Within PBEsol, the (11-20) surface of PdNi5 (P-6m2) (5.1 Å film) is found to have a surface energy of 2.32 J/m².
Within r2SCAN, an Ir substitutional on Cu in 2H delafossite YCuO2 (25% Ir doping) (remark: doubtful: the moment doesn't fit the electron count, so bands are partly filled on this k-mesh) is found to have a net spin moment of the cell of 1.156 μB and a largest spin moment on one atom of 0.759 μB.